M-fergusonite LuNbO4, P_O center (3-fold site), 1 in every 16 substituted by r2SCAN → total spin magnetic moment of the cell 1 Bohr magnetons, largest single-site spin moment (m_max) 0.411 Bohr magnetons
cubic MgO (magnesium oxide) [Fm-3m], Pt_Mg center, 1 in every 27 substituted by r2SCAN → total spin magnetic moment of the cell 2 Bohr magnetons, largest single-site spin moment (m_max) 1.282 Bohr magnetons
delafossite ScCuO2 [R-3m], Cd substituting for Cu, 1 in 7 by optPBE-vdW (remark: doubtful) → total spin magnetic moment of the cell 0.480 Bohr magnetons, largest single-site spin moment (m_max) 0.093 Bohr magnetons
tetragonal GdSnO (gadolinium tin oxide) [P4/nmm], Cl_O center, 1 in every 8 substituted by HSE06 (remark: doubtful) → total spin magnetic moment of the cell 56.01 Bohr magnetons
rhombohedral Al6C3N2 [R-3m], Rh_Al center (next to 1 N), 1 in every 24 substituted by PBEsol (remark: doubtful: the moment doesn't fit the electron count, so bands are partly filled on this k-mesh) → total spin magnetic moment of the cell 0.642 Bohr magnetons, largest single-site spin moment (m_max) 0.231 Bohr magnetons
trigonal BaPbOsO6 (barium lead osmium oxide) [P312], Ba_i (q = 0) center, 27 atoms per supercell by r2SCAN → total spin magnetic moment of the cell 1.999 Bohr magnetons, largest single-site spin moment (m_max) 0.503 Bohr magnetons
orthorhombic ordered PbS0.75Te0.25 [Cmmm], As_S center (site 2 of 2), 1 in every 12 substituted by r2SCAN (remark: doubtful) → total spin magnetic moment of the cell 0.273 Bohr magnetons, largest single-site spin moment (m_max) 0.046 Bohr magnetons
hexagonal Rb2NaAs (rubidium sodium arsenide) [P6_3/mmc], Te_As center, 1 in every 8 substituted by optB88-vdW (remark: doubtful) → total spin magnetic moment of the cell 0.120 Bohr magnetons, largest single-site spin moment (m_max) 0.001 Bohr magnetons
InGa3Al3N7 [R3m], neutral Ga vacancy (site 1 of 3), 42-atom cell by r²SCAN+rVV10 → total spin magnetic moment of the cell 3 Bohr magnetons, largest single-site spin moment (m_max) 0.607 Bohr magnetons
post-perovskite MgGeO3 [Cmcm], Cu substituting for Ge, 1 in 6 by PBEsol+U+SOC → total spin magnetic moment of the cell 0.999 Bohr magnetons, largest single-site spin moment (m_max) 0.572 Bohr magnetons, highest atom-resolved orbital moment mL in absolute value 0.039 Bohr magnetons
rhombohedral NiPbF6 (nickel lead fluoride) [R-3], Bi_Pb center, 1 in every 4 substituted by r²SCAN+rVV10 → total spin magnetic moment of the cell 9 Bohr magnetons, largest single-site spin moment (m_max) 1.863 Bohr magnetons
monoclinic Sr2CaSnTe4 (strontium calcium tin telluride) [P2/m], Al_Sn center, 1 in every 4 substituted by PBEsol → total spin magnetic moment of the cell 0.999 Bohr magnetons, largest single-site spin moment (m_max) 0.338 Bohr magnetons